DFT results

Q: What does r2SCAN on HSE06 geometries give for a Tc$_{\mathrm{Si}}$ center in beta-silicon nitride (charge 0, spin 1/2, about Cs symmetry, nucleus: N with 2 Si at 1.70 to 1.72 Å and 1 Tc at 1.87 Å, 1.87 Å from the atom with the most spin)?
A: The e²Qq/h (¹⁴N) is 0.82 MHz and the spin-up minus spin-down electron count in the atom's Voronoi cell is 0.003 electrons.

Task: estimate the r2SCAN ΔSCF result for the Sc$_{\mathrm{Ga}}$-Sc$_{\mathrm{Ga}}$ complex in hexagonal gallium nitride (charge 0, atom: N with 2 Ga at 1.93 Å and 2 Sc at 2.05 to 2.06 Å, 2.0 Å from the defect) (remark: such values missed their lab check).
Answer: N 1s core-level binding energy shift from the defect-free crystal -0.69 eV, N 1s BE shift due to initial-state effects, relative to the perfect lattice -0.74 eV and final-state contribution to the N 1s core-level shift relative to the perfect crystal 0.05 eV

Task: estimate the r2SCAN result for an O vacancy near the interface of monoclinic HfO$_{2}$(001) on amorphous SiO$_{2}$ (0.8 Å into the monoclinic HfO2 from interface 2) (remark: one site in one model; the same calculation in HSE06 missed its lab check).
Answer: thermodynamic transition level ε(+1/0) referenced to the valence band maximum of monoclinic HfO$_{2}$ 3.47 eV and thermodynamic transition level ε(0/-1) referenced to the valence band maximum of monoclinic HfO$_{2}$ 4.57 eV

Q: What does LAK on r2SCAN geometries give for an O atom (bonded to 2 In and 1 Ga; 3.89 Å from the defect) at interstitial H (charge -1; as H on metal; nearest metals Zn at 1.8 Å, In at 1.8 Å, Zn at 3.2 Å, Ga at 3.4 Å and Ga at 3.7 Å) in a-In–Ga–Zn–O with cation ratio In:Ga:Zn = 4:1:1 (remark: such values missed their lab check; a learned potential made the glass; usually not the lowest form at this charge; includes a lasting rearrangement of the glass)?
A: The ¹⁷O QCC (C_Q) is 5.09 MHz.